First-principles data

## SnSeTe, ultrathin sheet, strained +1.2% along both in-plane axes
r²SCAN results
calculated direct band gap: 0.790 eV